Simulation summary

compound	space group	case	method	remark	net magnetization [μ_B/atom]	expt.
ReVS₄	P3̄m1	-	optB86b-vdW	-	0.1	-
CsVMo₂O₈	P3̄m1	at 2 GPa	PW91	-	0.2	-
Sr₂RuNbO₆	P4/mmm	under biaxial strain of -4.5% in the (001) plane	PBE	doubtful	0.1	-
brownmillerite Sr₂Fe₂O₅	Ima2	ferromagnetic	r2SCAN	-	1.0	-
VSnPtSe6	P3m1	+1% biaxial strain in the (0001) plane	r2SCAN	-	0.1	-
NbNiCo₂	P4/mmm	same cell size and shape as NbRhCo₂	LDA (VWN)	-	0.2	-
iron monoboride (FeB)	Pnma	-	PBEsol	-	0.6	saturation moment per atom = 0.56 μB (extrapolated to 0 K)
MnCd	Pm-3m	-	revTPSS	-	0.0	-
RbCuGaN₂	P4̄m2	same cell size and shape as RbCuAlN₂	PBE	-	0.2	-
BaCaCr2O6	P4/mmm	-2% biaxial strain in the (001) plane	PBE	not the ground state; doubtful	0.4	-
VNbO₄	P4̄2₁m	ferromagnetic	PBE+U	-	0.3	-
MoReS₄	P6̄m2	-	rev-vdW-DF2	-	0.1	-